Calculated properties

Calculations on trigonal Ga₂NAs (P3m1) with HSE06 (remark: doubtful: the step to a band edge, which was taken from another method's bands, may not hold here) yield a calculated electronic gap between occupied and empty levels of 0.000 eV.

With PBEsol, we obtain for tetragonal Hf₂NiPtGe₂ (P4̄m2) a volume per atom of 17.6 A^3/atom.

With PBE+rVV10L, we obtain for orthorhombic InGaAlAs₃ (100) (Imm2) (slab thickness = 8.2 Å) an electron affinity of 4.07 eV.

Calculations on Mg_Mn in ilmenite-type MnNiO₃ (Mg doping level: 25%) with PBE (remark: not the ground state) yield a total spin magnetic moment of the cell of 15 Bohr magnetons and a largest on-site spin moment of 2.898 Bohr magnetons.

With PBE, we obtain for Ta_Mo in orthorhombic WMo₂Si₆ (C222) (Ta doping level: 25%) a unit-cell edge length a of 4.653 Å, a unit-cell edge length b of 8.066 Å, a unit-cell parameter c of 6.593 Å, an average distance from the dopant site to its 10 nearest neighbors of 2.657 Å and a relative change in mean atomic volume of 1.331 %.

Calculations on rhombohedral SnPbSTe (R3m) with r2SCAN yield a volume per atom of 29.8 A^3/atom.

With PBE, we obtain for Li8SbAsV2O12 (C2) (remark: not the ground state) a ρ_calc of 4.041 g/cm³, a mean nearest-neighbour distance of 2.004 Å, a unit-cell edge length a of 9.835 Å, a unit-cell edge length b of 8.912 Å, a unit-cell parameter c of 5.188 Å and a β (conventional cell) of 99.32 degrees.

With MS2, we obtain for monoclinic Sr₆Ca₃La₅ (Pm) (remark: doubtful: it includes the strain energy of another functional's geometry) a ΔH_f of 0.16 eV/atom.

With r2SCAN, we obtain for Al_Si (q = 0) (site 1 of 2) in kyanite (Al₂SiO₅) (32-atom supercell) a calculated max. energy gap near E_F of 6.474 eV and a calculated electronic gap between occupied and empty levels of 0.000 eV. Measurements on undoped Al2SiO5 (kyanite, P-1) find a band gap of 9.4 eV (300 K, normal-incidence specular reflectance).

Calculations on a two-dimensional crystal of rhombohedral GeSb₂Te₄ (R3m) (2-layer stack) with vdW-DF2 (remark: doubtful) yield a VBM depth below vacuum of 5.29 eV.

Calculations on fcc Ag (001) (slab thickness = 16.2 Å) with PBE+D3 yield a DOS near E_F (about ±0.2 eV) of 0.261 states/eV per atom.

Calculations on a thin film exposing the (110) face of WSi₂ (approximately 11 Å thick, with Mo on the outermost W sites) with PBE yield a DOS near E_F (about ±0.2 eV) of 0.428 states/eV per atom.